{"compound": "MoSi2-type Au2Al", "space_group": "I4/mmm", "system": "(100) surface, 10.0 Å film", "method": "DFT-PBEsol", "workfunction [eV]": 4.65}
{"compound": "BPd6Y2 (0001) surface", "space_group": "R-3m, rhombohedral", "system": "film thickness 18.5 Å", "method": "HSE12s", "average DOS within approximately ±0.2 eV of the Fermi level [states/eV per atom]": 0.401}
{"compound": "CoNiSi2", "space_group": "Pmc21", "method": "DFT (r2SCAN)", "lattice parameter a [Å]": 3.118, "unit-cell edge length b [Å]": 5.774, "lattice parameter c [Å]": 5.181, "density ρ [g/cc]": 6.188, "mean distance to the closest neighbouring atom [Å]": 2.259, "minimum distance between any two atoms [Å]": 2.245}
{"compound": "N2Ti4Zr", "space_group": "R-3m, rhombohedral", "system": "neutral Zr vacancy, 28-site supercell, all Δμ = 0 relative to the elemental phases", "method": "DFT (r2SCAN)", "remark": "doubtful: the cell, or its vacuum, may be too small for this result", "ΔEf [eV]": 1.12}
{"compound": "Y2Lu2As2SbBi", "space_group": "P2/m", "method": "DFT-PBEsol", "average DOS within approximately ±0.4 eV of the Fermi level [states/eV per atom]": 0.196, "enthalpy of mixing ΔH_mix from the P2/m end members Lu4As2SbBi and Y4As2SbBi [meV/atom]": 4.438}
{"compound": "CN2TiZr2", "space_group": "P3m1, trigonal", "system": "Hf dopant on a Zr site (next to 3 C and 3 N), 1-in-8 replacement", "method": "DFT (r2SCAN)", "average DOS within approximately ±0.4 eV of the Fermi level [states/eV per atom]": 0.318}
{"compound": "HfPtSe2Te2", "space_group": "Cm, monoclinic", "method": "rVV10", "enthalpy of formation [eV atom⁻¹]": -0.65}
{"compound": "GaLaPd (10-10) surface", "space_group": "P-62m, hexagonal", "system": "film thickness 18.6 Å", "method": "hybrid DFT (HSE06)", "average DOS within approximately ±0.2 eV of the Fermi level [states/eV per atom]": 0.554}
{"compound": "Sr5Ta3SbO15", "space_group": "P3m1", "method": "hybrid DFT (HSE06)", "remark": "doubtful: the cell and its end members may not have kept one structure", "enthalpy of mixing ΔH_mix from the P-3m1 end members Sr5Ta4O15 and Sr5Sb4O15 [meV/atom]": -1.071}
{"compound": "NiRh3 (111) surface", "space_group": "Pm-3m, cubic", "system": "film thickness 4.3 Å", "method": "DFT (r2SCAN)", "remark": "doubtful", "average DOS within approximately ±0.2 eV of the Fermi level [states/eV per atom]": 1.258}
{"compound": "Ac2Cu2O5 (100) surface", "space_group": "C2/m, monoclinic", "system": "film thickness 12.7 Å", "method": "hybrid DFT (HSE06)", "average DOS within approximately ±0.2 eV of the Fermi level [states/eV per atom]": 0.152}
{"compound": "AgCo4Se8", "space_group": "F-43m, cubic", "method": "DFT-PBEsol", "remark": "without LO-TO splitting", "top zone-centre optical mode [1/cm]": 275}
{"compound": "AlAu2Ti (110) surface", "space_group": "Fm-3m, cubic", "system": "film thickness 11.3 Å", "method": "DFT (r2SCAN)", "average DOS within approximately ±0.2 eV of the Fermi level [states/eV per atom]": 0.709}
{"compound": "BiInSe3", "space_group": "Pnma, orthorhombic", "method": "hybrid DFT (HSE06)", "cell volume per atom [Å³/atom]": 28.5}
{"compound": "Heusler-type trimanganese silicide", "system": "Rh dopant on a Si site, Rh doping level: 25%", "method": "LDA (VWN)", "remark": "doubtful: the result may owe much to the strain of another method's geometry", "average DOS within approximately ±0.4 eV of the Fermi level [states/eV per atom]": 1.282, "spin polarisation near the Fermi level [%]": 43.36, "M_tot per cell [μB]": 2.209, "highest spin moment of any atom [μB]": 2.566}
{"compound": "BaCaZn (010) surface", "space_group": "C2/m, monoclinic", "system": "film thickness 4.4 Å", "method": "HSEsol", "average DOS within approximately ±0.2 eV of the Fermi level [states/eV per atom]": 1.196}